CdZnS$_2$ (P3m1, #156) ((0001) in-plane biaxial strain of +0.5%) was studied in mBJ, where its hole mass (harmonic mean over directions) equals 0.746 m_e.